Calculated properties

CuSbSe in Pmn2₁, no. 31 by DFT-r2SCAN => formation enthalpy -0.10 eV per atom